Calculated properties

Crystal & Space group & Functional & Result \\
\hline
ZnCl2 & Pna21 & r2SCAN+rVV10 & static permittivity 5.2 \\
AsHSi & P2$_1$/m, monoclinic & HSE06+D3 & calculated least direct gap 1.72 eV; density 3.27 g/cm³; energy above competing phases 96 meV/atom \\
Al$_2$CuSiSr & I4mm, tetragonal & r2SCAN & density 4.07 g/cm³; energy above competing phases -5 meV/atom; cohesive energy 3.91 eV/atom; states at Fermi level 0.24 per eV per atom \\
Ba$_4$BiPPt & P4/mmm, tetragonal & r2SCAN & energy of formation -1.07 eV/atom \\
ThCr2Si2-type SrPd2Sb2 & I4/mmm & r2SCAN+rVV10 & density 7.71 g/cm³; energy above competing phases 15 meV/atom; cohesive energy 4.10 eV/atom; states at Fermi level 0.35 per eV per atom \\
Cl$_4$Li$_2$Zn & Pmn2$_1$, orthorhombic & r2SCAN+rVV10 & shear modulus 7.6 GPa; Young's modulus 19.9 GPa \\
Br$_3$Ca$_2$InS$_2$ & C2/m, monoclinic & HSE06 & calculated band gap 2.78 eV \\
Na$_2$Se$_3$Sn & Cc, monoclinic & r2SCAN+rVV10 & energy of formation -0.90 eV/atom \\